unsupported (010) nanosheet comprising 2 cationic layers of orthorhombic Pca21-HfO2, polar axis c, in-plane lattice relaxed, with areas as cut, bare | LDA on r²SCAN+rVV10 geometries (remark: not checked against measurements; the film left that phase as it relaxed, and what it became depends on the search) | slab energy in excess of the bulk crystal divided by the total area of both surfaces 1.932 J m-2 | total energy relative to the bulk m-phase (P21/c) 1636.0 meV per cation | size of the vacuum-level shift from one face to the other 0.01 eV
cyclo[C(CH2)CCCCHCH] adsorbed on Ru(10-15) | rev-vdW-DF2 | nearest surface Ru distance from adsorbate C 2.06 angstrom | longest intra-adsorbate C-C bond length 1.49 angstrom
charge-compensated wurtzite GaN with 4.17% of the cation sites and 4.17% of the N sites vacant, stress-free, Ga46N46 cell, uniform polarization reversal through the layered hexagonal structure | HSE06 on r²SCAN+rVV10 geometries | calculated VBM–CBM gap (at the transition state) 1.55 eV
V_O filled by one H in low-density amorphous InGaZnO4 (mass density 4.75 g/cm³), charge 0, with H bonded to Ga at 1.61 Å, Ga at 1.91 Å, and 2.31 Å from the nearest O | r2SCAN meta-GGA (remark: a learned potential made the glass) | net atomic charge of H from Bader analysis -0.46 e
amorphous In-Ga-Zn-O (In:Ga:Zn = 1:3:2), Zn atom (bonded to 5 O; to 4 O without the defect; 3.42 Å from the defect) at an O vacancy (charge +2; the missing O was bonded to 1 In and 2 Ga; nearest metals Ga at 2.3 Å, In at 2.3 Å, Ga at 2.8 Å, Ga at 3.2 Å and Ga at 3.2 Å) | r2SCAN meta-GGA (remark: not checked against measurements; a learned potential made the glass; without the cell's charged background, about 0.2 eV higher per unit of positive charge; with the core hole its sign may differ) | initial-state Zn 1s core-level binding energy shift relative to the Zn average in the defect-free film 0.07 eV | Zn 1s binding energy shift in the initial-state approximation, relative to the same atom without the defect -0.09 eV
the gas-phase dissociative ionization e⁻ + TaCl4(OMe) → TaCl3(OMe)⁺ + Cl + 2 e⁻ | ωB97M-V//ωB97X-D3(BJ) (remark: not checked against measurements) | thermochemical threshold at 0 K 10.32 eV
Al(C2H5)2(acac)* → Al(C2H5)2* + acac* on Al3Sc(111) (Al/Sc termination), acac: acetylacetonate | r²SCAN+rVV10//rev-vdW-DF2 (remark: the same calculation in rev-vdW-DF2 missed its lab check; DFT didn't follow the whole path) | activation energy from the adsorbed reactant 0.50 eV | Ea,app (from the gas-phase reactant) -1.07 eV
hydroxylated monoclinic ZrO2(-111), with 4.5 bridging OH per nm², reaction O-H* + BCl3 → O-BCl2* + HCl (first ligand exchange), 1.33 nm² cell | r²SCAN+rVV10 (remark: this method missed its lab check on barriers) | ΔE‡ (from the adsorbed state) 1.15 eV | ETS − E(separated reactants) -1.17 eV | Eb,rev from an intermediate state 1.82 eV
gas-phase reaction ZrBr4 → ZrBr3 + Br | a collision-limit estimate on CCSD(T)//PBE0-D3(BJ) (remark: not checked against measurements) | log10 of the upper-bound first-order rate constant (s⁻¹) in the high-pressure limit at 200 °C -27.3 | log10 of the upper-bound first-order rate constant (s⁻¹) in the high-pressure limit at 300 °C -19.5 | log10 of the upper-bound first-order rate constant (s⁻¹) in the high-pressure limit at 400 °C -14.0
the gas-phase reaction Ga(NiPr2)3 → GaH(NiPr2)2 + iPrN=CMe2 | r²SCAN-D4//PBE0-D3(BJ) (remark: not checked against measurements) | enthalpy of reaction at 298 K 75.5 kJ/mol
C (Fd-3m, No. 227), interstitial Zn atom, in the lowest form on its migration path | DFT (PBEsol) (remark: the same calculation in r2SCAN missed its lab check) | isotropic elastic dipole in charge state +2 with the Fermi level at the VBM (positive for lattice expansion) 45.0 eV
Al13Os4 (C2/m, No. 12), r2SCAN structure, axes b < c < a | r²SCAN + Boltzmann transport with a constant mean free path (remark: not checked against measurements) | transverse orbital magnetoresistance Δρ/ρ at Bλ = 100 T nm (averaged over three axes) 1.8 % | transverse orbital magnetoresistance Δρ/ρ at Bλ = 1000 T nm (averaged over three axes) 47 % | orbital Δρ/ρ (B ∥ I, three-axis average, Bℓ = 100 T nm) 0.94 % | orbital Δρ/ρ (B ∥ I, three-axis average, Bℓ = 1000 T nm) 20 %
gas-phase reaction TaCl2(OH)3 → TaCl(OH)3 + Cl | PBE0-D3(BJ) | length of the Ta-Cl bond to the dissociating ligand before dissociation 2.398 angstrom | total Mayer-Wiberg bond order to the leaving ligand 0.74 | relaxed bond stiffness (inverse compliance) of the bond being cleaved 162 N/m | Q_Bader(L), L = leaving ligand, reactant geometry -0.67 e | electronic bond dissociation energy without fragment relaxation 517 kJ/mol
reaction ZrH2F(g) + e⁻ → ZrHF⁺(g) + H⁻(g) + e⁻ | ωB97M-V//ωB97X-D3(BJ) (remark: not checked against measurements) | thermochemical threshold at 0 K 9.36 eV
otherwise pristine Si(001)-2×1 surface except for one C atom located just underneath the site, reaction SiH3* → SiH2* + H* (decomposition of an adsorbed fragment; the group's H moves to a surface Si atom that is three or more bonds from its site, and its Si atom bonds to a surface Si atom that is two bonds from its site) at the two atoms of one dimer (Si-SiH3 and Si-H), 2.36 nm² cell | r²SCAN+rVV10 (remark: not checked against measurements) | ΔE to the best-site product found -1.46 eV
amorphous In-Ga-Zn-O (In:Ga:Zn = 10:1:1), O atom (bonded to 4 In at 2.12 to 2.38 Å), defect-free, quenched sample 1 | r²SCAN with semicore states (remark: such values missed their lab check; a learned potential made the glass) | ¹⁷O C_Q 3.54 MHz
perovskite SrTiO3, (001) film clamped to the lattice of CaRuO3, space group I4cm, pseudocubic axes a ≤ b | DFT (PBEsol) (remark: the same calculation in PBEsol on the r2SCAN+rVV10 structure missed its lab check) | a-axis high-frequency permittivity ε∞ 6.21 | high-frequency relative permittivity ε∞ in the b direction 6.21 | ε∞ (E ∥ c) 5.71
a-Si3N4 surface bearing 4.3 NH2 groups and 4.3 NH groups per nm², reaction N-H* + Mo(NtBu)2(NMe2)2 → N-Mo(NtBu)2(NMe2)* + HNMe2 (Mo(NtBu)2(NMe2)2 = bis(tert-butylimido)bis(dimethylamido)molybdenum) at a full inhibitor layer of butanal (bound by butanal → C4H8O*; 0.9 per nm²), 1.16 nm² cell | rev-vdW-DF2//r²SCAN+rVV10 (remark: not checked against measurements; crowded by its periodic images; its edge-sharing tetrahedra may be unusually reactive; one patch of a glass that a learned potential made; the slab has a lower form) | barrier height measured from the adsorbed state 0.88 eV
SiOCH model surface of methylated a-SiO2 (2.8 Si-CH3/nm², 1.4 OH/nm²), benzoic acid adsorbed, 1.45 nm² cell, gas at 10 Pa | transition-state theory on HSE06-D3(BJ)//r²SCAN+rVV10 (remark: not checked against measurements; one patch of a glass that a learned potential made; the slab may have a lower form) | base-10 logarithm of the equilibrium fractional coverage of the intact adsorbate at 250 °C, without reactions -5.7
(2×1)-reconstructed Si(100) surface with each dimer atom capped by a single H, band of the bend of SiH bonded to three Si (2 modes per cell) at the reacting site before the step Si-H* + Si(nPr)(OMe)3 → Si-Si(nPr)(OMe)2* + MeOH, 1.2 nm² cell | rev-vdW-DF2 (remark: not checked against measurements) | IIR per cell (E ⊥ surface) 0.2 km/mol
gaseous SeF2, name: selenium difluoride | ωB97X-D3(BJ) | harmonic vibrational wavenumber (mode 1 of 3, in increasing order) 270 cm⁻¹ | harmonic vibrational wavenumber (mode 2 of 3, in increasing order) 697 cm⁻¹ | harmonic vibrational wavenumber (mode 3 of 3, in increasing order) 730 cm⁻¹
W(PH3)(g) dissociating to W(g) and PH3(g) | r²SCAN-D4//ωB97X-D3(BJ) (remark: not checked against measurements; includes a large, rough spin-orbit shift; a ground state's spin is unsure; the neutral has a lower form) | bond dissociation energy at 0 K 0.56 eV
β-ZrF4(100) with one ZrF4 adunit, reaction ZrCl* + F* + SiCl4(g) → ZrCl2* + SiFCl3(g) at the added Zr atom (originally bonded to 6 F), 1.54 nm² cell | HSE06-D3(BJ)//r²SCAN+rVV10 (remark: not checked against measurements) | ΔE of ligand uptake -0.24 eV
(OH + H)/Si0.5Ge0.5(100) (Si–OH and Ge–H on each dimer, alternate sides of the row), Mo atom (bonded to 2 O and 2 Cl, and to O of the surface) of intact adsorbed MoO2Cl2, coverage 0.82 per nm² | r²SCAN on r²SCAN+rVV10 geometries (remark: one random arrangement of the alloy; at best metastable, as a reacted form is lower) | Mo Bader charge (ground state) 2.48 e
SiBr4 on clean Co(0001), coverage 1.19 per nm², intact | r²SCAN+rVV10 (remark: at best metastable, as a reacted form is lower in r2SCAN+rVV10) | net QTAIM charge of the adsorbate -0.05 e | work function change upon adsorption -1.03 eV | size of the Hirshfeld-partitioned spin moment on the adsorbed species 0.07 Bohr magnetons
Ge–H oxidation reaction between GeF3-H and H2O2 in water, 3 further explicit waters, etchant at 1 mol/L, multistep oxidation | DLPNO-CCSD(T)/CBS//B3LYP-D4 plus ωB97M-V/SMD solvation (remark: this method missed its lab check; the change with temperature is unreliable; ωB97M-V's barriers for Ge and SiGe are far above those from measured etch rates) | log10 of the per-bond transition state theory rate in s⁻¹ at 80 °C in 1 M etchant -7.3
monoclinic As2Se3 (P21/c), Al on As's site, on the 4e site with 3 Se neighbours at a mean 2.42 Å | r²SCAN+rVV10 with HSE06 band edges (remark: a further charge may be stable; a charge may not be stable) | maximum stable charge state 0.00 e
organosilicate glass (SiCOH) with CH2 as a quarter of its bridges (modelled as Si32C16O48H32), one CO2 molecule, at one cell's bottleneck, in a ring of 8 Si, 2 C and 6 O atoms, centred 1.58 Å from the nearest atom of the undisturbed glass, closest contact O to H 2.32 Å, at the transition state | r²SCAN+rVV10 (remark: the glass is a bond-switching model) | Bader charge q_mol of the molecule -0.03 e | largest bond distance within the molecule 1.172 angstrom | maximum atomic displacement of the glass 1.40 angstrom | glass-network distortion energy ΔE_dist 0.47 eV
dangling bond on twofold Si-coordinated N with H added near the Si2N2O/Si(001) interface, 0.4 Å into the amorphous Si2N2O from interface 1 | HSE06 hybrid DFT (remark: one site in one model; one charge is only metastable; a lower structure may be missing; this method missed its lab check) | (+1/0) charge transition level above the Si VBM -0.53 eV
the second intermediate in the aqueous cleavage of the Si-N bond of SiH(OH)2-NHSiH3 (a cluster model of silicon nitride) by water (helped by H3PO4), 3 further explicit waters, etchant at 1 mol/L, associative path; at this point: adduct | B3LYP-D4/C-PCM | Si(central)–N(leaving) bond length 2.076 angstrom
[Ru(NH2OH)2(OH)(H2O)3]²⁺(aq), octahedral, doublet, ligand bound by 2 amine N, protonated at O on N ×2; ligand, in any protonation state: hydroxylamine | B3LYP-D4/C-PCM with 12 explicit outer waters | average Ru–N(amine) bond length 2.072 angstrom | average Ru–OH bond length 1.965 angstrom | mean ruthenium–oxygen distance for inner-sphere water ligands 2.115 angstrom | nHB donated to outer-shell waters 9 | number of H-bonds accepted from outer-shell waters 4
a-Al2O3 with OH coverage of 7.2 nm⁻², N atom (bonded to 3 C, and to Al of the surface) of intact adsorbed NMe3, coverage 0.90 per nm² | PBEsol ΔSCF on r²SCAN+rVV10 geometries (remark: one small patch, and a learned potential made the glass; the surface is metastable, as it has a lower form) | N 1s core-level binding energy (CLBE, from the surface's pre-adsorption vacuum level, aligned to one measured peak) 405.85 eV